Cu2YLaS4 [P-3m1], (11-20) plane strained biaxially by +0.75% | r2SCAN meta-GGA | lattice constant a: 4.267 Å | lattice constant c: 14.17 Å | density: 3.619 g/cm³ | mean distance to the nearest neighbour: 2.299 Å | shortest distance from Y to its first shell of neighbours: 2.791 Å | longest distance from Y to its first shell of neighbours: 2.805 Å
RbMg4P2Bi [R-3m] | PET-MAD-S 1.6 (machine-learned potential) | lowest optical phonon at the zone centre (negative if imaginary): 54.28 cm⁻¹